| Formula | Space group | Method | net magnetization [μ_B/atom] |
|---|---|---|---|
| Al1 H4 Na1 | I-4, #82 | PBE | 0.0 |